First-principles data

Formula; Symmetry; System; Method; Result
Ru2Al3; I4/mmm, #139; Os substitutional on Al, most favorable crystallographically distinct site; r²SCAN; "Bader charge of Os -0.32 e; magnetic moment of Os 1.29 μB; relaxation volume 2.3 Å³; shortest Os-Ru distance 2.65 Å; shortest Os-Al distance 2.80 Å"
nickel disilicide (NiSi2); Fm-3m, #225; vacancy-mediated Os diffusion, Ni-site substitutional–vacancy pair, vacancy also on the Ni site; r²SCAN; "Bader charge of Os (at the transition state) -1.85 e; magnetic moment of Os (at the transition state) 0 μB; relaxation volume (at the transition state) 12.5 Å³; shortest Os-Si distance (at the transition state) 2.23 Å; shortest Os-Ni distance (at the transition state) 2.66 Å"